AlB2-type ZrB2(10-12) surface (No. 191) by r²SCAN -> E_surf 3.54 J/m^2
Mg3MoO6 (R3), (0001) surface by r²SCAN -> E_surf 0.97 J/m^2